DFT results

PBEsol ΔSCF on r²SCAN geometries predicts that a Hf atom (bonded to 5 O at 2.01 to 2.07 Å; bonded to the added O; 2.8 Å into the amorphous HfO2 from the electrode's outer plane) at O on N's site (0.9 Å outside the electrode's outer plane) in a stack of amorphous HfO<sub>2</sub> layer between (001)-oriented TaN electrodes with an additional 4.8 oxygen atoms per square nanometre (remark: atoms' shifts narrowly missed their lab check; one small model of the interface; the stack has a lower, rebuilt form; a final state screened by an electron from the metal, up to 1 eV under the poorly screened one; the oxide's binding energies are probably too high) has a difference of the Hf 4f binding energy from that of gaseous HfF4 (the solid's counted from the Fermi level, and the gas's from the vacuum level) of -8.40 eV.

LAK ΔSCF on r²SCAN geometries gives a Hf atom (bonded to 6 O at 2.05 to 2.26 Å and 1 N at 2.09 Å; bonded to the added N; 3.2 Å into the monoclinic HfO2(010) from the electrode's outer plane) at N on O's site (1.7 Å into the monoclinic HfO2(010) from the electrode's outer plane) in a stack of monoclinic HfO<sub>2</sub>(010) sandwiched between Mo(110) electrodes with 5.6 additional O atoms/nm² (remark: atoms' shifts narrowly missed their lab check; one small model of the interface; the oxide's binding energies are probably too high) a difference of the Hf 4f binding energy from that of gaseous HfF4 (the solid's counted from the Fermi level, and the gas's from the vacuum level) of -9.04 eV.

HSE06 ΔSCF gives the mean line of the regular Hf atoms inside the amorphous HfO2 in a stack of HfO<sub>2</sub>/SiO<sub>2</sub> dielectric stack on the (001) surface of Si<sub>0.75</sub>Ge<sub>0.25</sub> constrained in plane to the Si lattice constant (remark: one small model of the interface; the alloy is an ordered stand-in) a difference of the Hf 4f binding energy from that of gaseous HfF4 (the solid's counted from the valence band maximum of Si0.75Ge0.25, and the gas's from the vacuum level) of -8.04 eV.

r²SCAN ΔSCF gives a Hf atom (bonded to 1 H at 1.99 Å and 6 O at 2.04 to 2.39 Å; bonded to the added H; 2.7 Å into the orthorhombic Hf0.5Zr0.5O2 from the electrode's outer plane that the polarization points towards) at H on O's site (1.9 Å into the orthorhombic Hf0.5Zr0.5O2 from the electrode's outer plane that the polarization points towards) in a stack of orthorhombic Hf<sub>0.5</sub>Zr<sub>0.5</sub>O<sub>2</sub> sandwiched between two TiN(111) electrodes with 5.6 extra O/nm² (remark: atoms' shifts narrowly missed their lab check; one small model of the interface; the oxide has a head-to-head domain wall; a final state screened by an electron from the metal, up to 1 eV under the poorly screened one; the oxide's binding energies are probably too high) a difference of the Hf 4f binding energy from that of gaseous HfF4 (the solid's counted from the Fermi level, and the gas's from the vacuum level) of -9.24 eV.

PBEsol ΔSCF on r²SCAN geometries predicts that a Hf atom (bonded to 5 O at 2.05 to 2.22 Å; 2.1 Å from the defect's centre; 2.8 Å into the monoclinic HfO2(001) from the electrode's outer plane) at an O vacancy (4.5 Å into the monoclinic HfO2(001) from the electrode's outer plane) in a stack of m-phase HfO<sub>2</sub>(001) film between TiN(111) contacts (remark: atoms' shifts narrowly missed their lab check; one small model of the interface; a final state screened by an electron from the metal, up to 1 eV under the poorly screened one; the oxide's binding energies are probably too high) has a difference of the Hf 4f binding energy from that of gaseous HfF4 (the solid's counted from the Fermi level, and the gas's from the vacuum level) of -8.99 eV.